1. CsInW2O8 (P-3m1), -1% biaxial strain in the (10-10) plane: DFT-PBEsol εs 6.0